crystal & symmetry & method & remark & E$_{form}$ [eV atom⁻¹] \\
\hline
intermetallic LiY$_2$Zn$_8$In & Pmmm & DFT-r2SCAN & doubtful: it includes the strain energy of another functional's geometry & -0.30 \\